{"formula": "tetragonal AgCdO₄P", "sg": "I4̄", "xc": "DFT-PBEsol", "formation energy [eV per atom]": -1.5}
{"formula": "orthorhombic As₄BGa₂In", "sg": "Pmm2", "xc": "DFT-r2SCAN", "remark": "without LO-TO splitting", "highest zone-center phonon [cm⁻¹]": 567}
{"formula": "CsRbLiGaH6", "sg": "P3m1", "xc": "DFT-HSE06", "theoretical smallest direct gap [eV]": 2.525}
{"formula": "TiAgInSn", "sg": "Pmmm", "xc": "r2SCAN+SOC", "formation energy [eV per atom]": -0.1}
{"formula": "orthorhombic C₅NbSi₄", "sg": "Imm2", "xc": "DFT-r2SCAN", "volume [Å³ per atom]": 11}
{"formula": "Sr2Ni4Si3Ge", "sg": "Amm2", "xc": "DFT-r2SCAN", "density of states within about 0.4 eV of the Fermi level [states/eV per atom]": 0.568, "highest zone-centre vibration of the computed cell [cm⁻¹]": 353.2, "energy of mixing from SrNi2Si2 and SrNi2Ge2 in the I4/mmm structure [meV/atom]": -1.496}
{"formula": "rhombohedral AsCdSbSn", "sg": "R3m", "case": "uniaxial strain ε = +4.5% along [0001]", "xc": "DFT-r2SCAN", "lattice constant a [Å]": 4.448, "lattice constant c [Å]": 22.89, "density [g/cm³]": 5.435, "mean distance to the nearest neighbour [Å]": 2.678, "shortest distance from As to its first shell of neighbours [Å]": 2.601, "longest distance from As to its first shell of neighbours [Å]": 2.623}
{"formula": "Lu2Sc2S3O4", "sg": "Amm2", "xc": "DFT-PBEsol", "volume [Å³ per atom]": 15}
{"formula": "trigonal barium metatantalate", "sg": "P3̄1m", "xc": "PET-OMAD-S (machine-learned potential)", "bulk modulus [GPa]": 96}
{"formula": "orthorhombic Y-Ni-Ga compound YNi₄Ga", "sg": "Cmmm", "xc": "DFT-HSE06", "theoretical band gap [eV]": 0.0}
{"formula": "tetragonal sodium gold aluminum selenide (NaAuAl₂Se₄)", "sg": "I4̄", "xc": "DFT-r2SCAN", "volume [Å³ per atom]": 25}
{"formula": "CuAgAl2Se4", "sg": "I-4", "xc": "DD-PBE0", "theoretical band gap [eV]": 2.0}
{"formula": "C15b Laves phase Cu₄MgSn", "case": "-2% biaxial strain parallel to (001)", "xc": "DFT-PBEsol", "remark": "without LO-TO splitting", "highest zone-center phonon [cm⁻¹]": 334}
{"formula": "orthorhombic scandium aluminum nitride (ScAl₃N₄)", "sg": "Amm2", "case": "+1% biaxial strain parallel to (010)", "xc": "DFT-r2SCAN", "theoretical smallest direct gap [eV]": 3.700}
{"formula": "monoclinic BaISe", "sg": "C2/m", "xc": "evGW@r2SCAN", "theoretical band gap [eV]": 2.9}
{"formula": "Mg3HgSe4", "sg": "Cmmm", "case": "on the lattice of Mg3HgS4", "xc": "DFT-PBEsol", "theoretical band gap [eV]": 0.0}